Computed values

r²SCAN run on orthorhombic CrWTiHf₂N₅ (No. 44) (remark: doubtful: the cell and its end members may not have kept one structure) finished: ΔE_mix vs. Imm2 Cr₂TiHf₂N₅ and Imm2 W₂TiHf₂N₅ = 1.570 meV/atom